First-principles data

cubic Ca3MgO [Pm-3m, no. 221], on the lattice of Ba3MgO / WC / electronic density of states near the Fermi level (within about 0.2 eV): 0.600 states/eV per atom
rhombohedral La2NiGa [R3m, no. 160] / LDA (VWN) / electronic density of states near the Fermi level (within about 0.2 eV): 1.040 states/eV per atom / average band velocity magnitude at EF: 2.348 10⁵ m/s
tetragonal WRu2Co [P4/mmm, no. 123] / TM / electronic density of states near the Fermi level (within about 0.2 eV): 0.850 states/eV per atom / average band velocity magnitude at EF: 3.946 10⁵ m/s
tetragonal ZrTa2Ga4 [I4/mmm, no. 139] / DFT (LDA) / calculated E_gap: 0.00 eV
Au2CrO2 [P-3m1], +0.5% biaxial strain in the (0001) plane / DFT-HSE06 / calculated E_gap: 0.00 eV
orthorhombic TiV2Ga3 [Cmmm, no. 65] / DFT-HSE06 / formation energy per atom: -0.41 eV per atom
TiNbVW [F-43m], at 6 GPa / OFR2 / electronic density of states near the Fermi level (within about 0.2 eV): 1.604 states/eV per atom / average band velocity magnitude at EF: 3.899 10⁵ m/s
Rb2NaMgF6 [Fm-3m] / vdW-DF-cx / calculated E_gap: 0.00 eV
trigonal In3Al2GaSb6 [P31m, no. 157] / DFT-r2SCAN / effective mass of electrons: 0.06 mₑ
B2 cobalt aluminide [Pm-3m, no. 221], +3% biaxial strain in the (111) plane / DFT-r2SCAN / electronic density of states near the Fermi level (within about 0.2 eV): 0.450 states/eV per atom / average band velocity magnitude at EF: 2.901 10⁵ m/s / strain energy Es: 27.47 meV atom⁻¹ / mean in-plane normal stress in the tension-positive convention: 12.38 GPa
Cr3Si-type Nb3Sb / optB88-vdW / electronic density of states near the Fermi level (within about 0.2 eV): 0.651 states/eV per atom
tetragonal FeGa2Te4 [P-42m, no. 111], -2.4% uniaxial strain along [001] / DFT-HSE06 (remark: not the ground state) / net spin moment: 0.57 μB/atom
orthorhombic Ti3NbRu4 [Pmmm, no. 47] / DFT (LDA) / V/N: 14.2 Å³/atom
orthorhombic InGa4Sb3Te3 [Pmm2, no. 25] / PET-OMat-S (machine-learned potential) / G_VRH: 15.07 GPa / VRH-averaged elastic modulus E: 38.06 GPa / maximum phonon frequency at Γ (simulation cell): 212.0 cm⁻¹ / energy of mixing ΔE_mix (reference states: Ga5Sb3Te3 and In5Sb3Te3, both in space group Pmm2): 11.76 meV atom⁻¹ / νH: 0.262 / longitudinal sound speed in the polycrystalline material: 3.007 km s⁻¹
CdHgBe4S6 [P3m1] / DFT-PBEsol / orientationally averaged effective hole mass (harmonic average): 0.656 mₑ / G_VRH: 35.32 GPa / VRH-averaged elastic modulus E: 92.02 GPa / elastic stiffness coefficient c11: 117.8 GPa / elastic stiffness coefficient c12: 47.27 GPa
monoclinic NaLa2TaO6 [P21/c, no. 14] / MACE-MPA-0+D3(BJ) (machine-learned potential) / formation energy per atom: -3.32 eV per atom